Calculated properties

trigonal PbMn$_2$Cl$_6$ [P-31m], (10-11) slab, 12.4 Å slab / hybrid DFT (HSE06) / E$_{vac}$ − E$_{VBM}$ 7.42 eV
rhombohedral WSTe [R3m], 2D sheet, 2-layer-thick film / PBEsol+D3(BJ)+SOC (remark: doubtful) / E$_{vac}$ − E$_{VBM}$ 3.24 eV
rhombohedral SrLaAsS [R3m], (11-20) slab, 6.5 Å slab / SCAN+rVV10 / E$_{vac}$ − E$_{VBM}$ 3.58 eV
tetragonal AgCuIn$_2$S$_4$ [I-42m], (100) slab, 8.5 Å slab / vdW-DF3-opt2 / E$_{vac}$ − E$_{VBM}$ 5.99 eV
orthorhombic LaBiO$_3$ [Pnma], (100) slab, 6.5 Å slab / BEEF-vdW / E$_{vac}$ − E$_{VBM}$ 5.66 eV
monoclinic Mn$_2$GeBr$_6$ [C2/m], 2D sheet, 2-layer-thick film / vdW-DF-C09 / E$_{vac}$ − E$_{VBM}$ 6.01 eV
orthorhombic Bi$_2$Se$_2$Te [Immm], (100) slab, 8.5 Å slab / DFT (r2SCAN) / E$_{vac}$ − E$_{VBM}$ 5.43 eV
monoclinic CdSnGe$_2$O$_6$ [C2/c], (001) slab, 5.3 Å slab / HISS / E$_{vac}$ − E$_{VBM}$ 7.18 eV
trigonal KNaTeBr$_6$ [P312], (11-20) slab, 7.3 Å slab / DFT-PBEsol / E$_{vac}$ − E$_{VBM}$ 6.49 eV
Sb2SSeTe [Cm], 2D sheet, 1 layer / DFT (LDA) (remark: doubtful) / E$_{vac}$ − E$_{VBM}$ 5.54 eV
InAl$_2$NAs$_2$, (11-20) thin film, thickness: approx. 8 Å, indexing: ordered cell, substitution: Sb for outermost As / DFT (r2SCAN) / E$_{vac}$ − E$_{VBM}$ 5.39 eV
tetragonal B$_2$CS [I-42d], (110) slab, 10.2 Å slab / r²SCAN+rVV10 / E$_{vac}$ − E$_{VBM}$ 5.38 eV
cubic Cs$_2$CrF$_6$ [Fm-3m], (110) slab, 6.3 Å slab / N12-SX / E$_{vac}$ − E$_{VBM}$ 8.19 eV
tetragonal Rb$_4$KF$_5$ [I4/m], (001) slab, 11.1 Å slab / DFT-PBEsol / E$_{vac}$ − E$_{VBM}$ 5.81 eV
HfZrVS$_6$, 2D sheet / HSEsol / E$_{vac}$ − E$_{VBM}$ 6.56 eV
orthorhombic SiTe [Cmc2$_1$], 2D sheet, 3-layer-thick film / rev-vdW-DF2 / E$_{vac}$ − E$_{VBM}$ 4.48 eV
hexagonal LaPdAs [P6$_3$/mmc], (11-20) slab, 8.7 Å slab / DFT-PBEsol / E$_{vac}$ − E$_{VBM}$ 3.57 eV
trigonal Cs$_2$PbF$_6$ [P-3m1], (10-10) slab, 11.1 Å slab / DFT (r2SCAN) / E$_{vac}$ − E$_{VBM}$ 7.82 eV
monoclinic KNaZnO$_2$ [C2/c], (001) slab, 8.9 Å slab / SCAN+rVV10 / E$_{vac}$ − E$_{VBM}$ 3.85 eV
SrS2O6 [R3], sheet, 4 layers / r²SCAN+D3(BJ) (remark: doubtful) / E$_{vac}$ − E$_{VBM}$ 8.21 eV
RbInP [C2/m], (010) surface, 4.2 Å film / r²SCAN+rVV10+SOC / E$_{vac}$ − E$_{VBM}$ 2.25 eV
rhombohedral Y$_2$ScAlO$_6$ [R-3], (11-20) slab, 8.2 Å slab / HSE03 / E$_{vac}$ − E$_{VBM}$ 6.84 eV
orthorhombic Sn$_2$GeSi [Ama2], (010) slab, slab thickness 12.1 Å, H-passivated / SG4 / E$_{vac}$ − E$_{VBM}$ 4.16 eV
KLi$_2$Sb, (010) thin film, approximately 14 Å thick, indexed in the unit cell of the ordered structure / DFT (r2SCAN) / E$_{vac}$ − E$_{VBM}$ 3.06 eV